Compound & Symmetry & Theory & Result \\
\hline
Cs2KLaF6 & P21/c & r2SCAN + SOC & electronic band gap at the r2SCAN+SOC level 7.10 eV \\
AgAlSi$_{3}$O$_{8}$ & P$\bar{1}$, #2 & r²SCAN & average Bader charge of Ag 0.74 e; average Bader charge of Al 2.59 e; average Bader charge of Si 3.35 e; average Bader charge of O -1.67 e \\
Pd2PtCu3 & Cmmm & r²SCAN & optical reflectivity R at 450 nm 56 %; optical reflectivity R at 550 nm 58 %; optical reflectivity R at 633 nm 64 %; optical reflectivity R at 650 nm 64 % \\
La$_{10}$Si$_{8}$O$_{3}$ & P6/mmm, #191 & r²SCAN & number of electrons in occupied 2p states per O atom 4.7; centroid of the occupied O 2p PDOS (E$_{F}$ = 0) -4.99 eV \\
NiAu & P4/nmm, #129 & r²SCAN & formation energy from the elements 0.1 eV per atom \\
Cs$_{3}$MnCl$_{7}$ & P4/mbm, #127 & r2SCAN+U+rVV10 & energy above the convex hull 30 meV per atom; D$_{calc}$ 3.43 g/cc \\
TiICl$_{3}$ & P2$_{1}$/m, #11 & r2SCAN+rVV10 shifted to the HSE06 gap & static refractive index n(0) 1.96; high-frequency relative permittivity 3.84; RI at 589 nm 2.08; zero-frequency electronic birefringence Δn(0) 0.224; birefringence (λ = 589 nm) 0.344; Abbe number 8.5 \\
NaBa$_{3}$FeO$_{6}$ & R$\bar{3}$c, #167 & r2SCAN+U & theoretical bandgap 1.6 eV \\
Mg2Rh4AlSn & P4/mmm & r²SCAN & formation energy from the elements -0.8 eV per atom \\
CaRh$_{2}$O$_{4}$ & Pnma, #62 & r²SCAN & number of electrons in occupied 4d states per Rh atom 7.3; occupied Rh 4d band centre relative to the VBM -2.62 eV; number of electrons in occupied 2p states per O atom 5.0; occupied O 2p band centre relative to the VBM -4.64 eV \\
YMnSn$_{2}$ & Pbam, #55 & r²SCAN & formation energy from the elements -0.5 eV per atom \\
FeNiPt & Amm2, #38 & r²SCAN & d ln M/d ln V 0.46; bulk modulus 212 GPa \\